Simulation summary

Task: estimate the LAK result for InB3P3As (space group Cm) (remark: doubtful: it includes the strain energy of another functional's geometry).
Answer: E_f 0.08 eV/atom

Q: What does vdW-DF-C09 give for MnNi3S4 (space group P-43m) (remark: without LO-TO splitting)?
A: The highest Γ-point phonon frequency is 426 cm⁻¹.